Simulation summary

Formula  System  Theory  Remark  Result
CH3OH* → CH3O* + H* on Mo(110) already carrying 2.9 × 10¹⁴ (CH3)3CN/cm²  1.75 nm² cell  RPBE//rev-vdW-DF2  -  reverse activation barrier from the separately adsorbed products 1.60 eV
the reaction TaI* → Ta* + I* on Si-terminated TaSi2(10-12) precovered with 15.7 Si per nm²  1.53 nm² cell  rev-vdW-DF2  this method missed its lab check on clean surfaces' barriers; the surface itself rearranges; the layer rearranges into a lower form than its reference; an adsorbed state may be short-lived; counts from the reactant's rearranged layer; the top may be too high, as its layer is in a higher form than the reactant's; the layer is metastable  reverse activation barrier from the separately adsorbed products 0.30 eV
reaction HI* → H* + I* on Ru(0001) precovered with 2.5 acac per nm²  1.59 nm² cell, acac: acetylacetonate  rev-vdW-DF2  this method missed its lab check on clean surfaces' barriers; the layer rearranges into a higher form than its reference, and a lower one may exist; a lower path, on which other bonds change too, may exist; the saddle is mainly another motion than the bond's breaking  reverse activation barrier from the separately adsorbed products 2.88 eV
Si2H6* → SiH3SiH2* + H* step on Co/Si-terminated CoSi(100) carrying 0.6 preadsorbed 1,4-diisopropyl-1,4-diazabutadiene (iPr-dad) ligands per nm²  1.56 nm² cell, iPr-dad: 1,4-diisopropyl-1,4-diazabutadiene  RPBE//rev-vdW-DF2  -  reverse activation barrier from the separately adsorbed products 0.76 eV; apparent activation barrier, referenced to the gas-phase reactant -0.96 eV
SiH2I2* → SiH2I* + I* on the Si-terminated tetragonal WSi2(112) surface with 4.8 CH3/nm² preadsorbed  1.24 nm² cell  RPBE//rev-vdW-DF2  the surface itself rearranges; the barrier may be too high, as the path starts above the reactants' lowest state; the layer rearranges into a higher form than its reference, and a lower one may exist  reverse activation barrier from the separately adsorbed products 0.84 eV
reaction SiCl* → Cl* + Si* on Ni-terminated δ-Ni2Si(100) (axes b < a < c) precovered with 15.3 Si per nm²  1.05 nm² cell  rev-vdW-DF2  this method missed its lab check on clean surfaces' barriers; the barrier may be too high, as the path starts above the reactants' lowest state  reverse activation barrier from the separately adsorbed products 0.86 eV
SiH3Cl(ads) → SiH2Cl(ads) + H(ads) on NbSi2(10-12) (Si termination, F precoverage 16.3 nm⁻²)  1.53 nm² cell  optB88-vdW//rev-vdW-DF2  the same calculation in rev-vdW-DF2 missed its lab check on clean surfaces' barriers; the surface itself rearranges; an adsorbed state may be short-lived; the layer rearranges into a higher form than its reference, and a lower one may exist; the layer has a lower arrangement that the search missed; the layer rearranges into a lower form than its reference; may include a further rebuilding of the surface; only an estimate, as no saddle converged  reverse activation barrier from the separately adsorbed products 0.46 eV
elementary step NH3* → NH2* + H* on F-covered Ir(211) with 14.6 preadsorbed F atoms per nm²  1.09 nm² cell  optB88-vdW//rev-vdW-DF2  the same calculation in rev-vdW-DF2 missed its lab check on clean surfaces' barriers; the layer rearranges into a lower form than its reference; the layer rearranges into a higher form than its reference, and a lower one may exist; the layer has a lower arrangement that the search missed; the barrier may be too high, as the path starts above the reactants' lowest state; the surface itself rearranges  reverse activation barrier from the separately adsorbed products 1.25 eV
AlH(CH3)2* → AlH(CH3)* + CH3* on the (110) face of NiAl, Al/Ni-terminated, with 2.4 Cp nm⁻² preadsorbed  1.64 nm² cell  optB88-vdW//rev-vdW-DF2  the same calculation in rev-vdW-DF2 missed its lab check on clean surfaces' barriers; the search may have missed a lower arrangement of the layer  reverse activation barrier from the separately adsorbed products 0.24 eV
the reaction CH3CH2I* → CH2CH2I* + H* on Rh(111) precovered with 1.9 (Cp) per nm²  1.57 nm² cell  r2SCAN+rVV10//rev-vdW-DF2  the same calculation in rev-vdW-DF2 missed its lab check on clean surfaces' barriers; an adsorbed state may be short-lived; only an estimate, as no saddle converged; the slab's lower magnetic state isn't used; further bonds break past the saddle  reverse activation barrier from the separately adsorbed products 0.67 eV
elementary step AlH(CH3)2* → AlH(CH3)* + CH3* over the Al termination of RuAl(100) in the presence of preadsorbed fluorine (13.0 atoms/nm²)  1.07 nm² cell  rev-vdW-DF2  this method missed its lab check on clean surfaces' barriers; a bond is so stretched that an adsorbate may be little more than its pieces; the layer rearranges into a higher form than its reference, and a lower one may exist; the surface itself rearranges; the barrier may be too high, as the path starts above the reactants' lowest state; the saddle has no imaginary mode on a rigid slab; the saddle is mainly another motion than the bond's breaking  reverse activation barrier from the separately adsorbed products 3.05 eV
reaction SiN(CH3)2* → N(CH3)2* + Si* on Ru/Si-terminated CsCl-type RuSi(110) precovered with 14.4 Si per nm²  0.97 nm² cell  rev-vdW-DF2  this method missed its lab check on clean surfaces' barriers; the surface itself rearranges; an adsorbed state may be short-lived  reverse activation barrier from the separately adsorbed products 0.79 eV